Within r²SCAN, a-SiO2/largely crystalline HfO2 with a layer of (In,V)Ox, In:V = 75:25 (remark: a learned potential made the glass) is found to have a threshold shift of -0.093 V, an added thickness of 2.699 Å and an energy per cation from its crystalline oxide of 0.250 eV.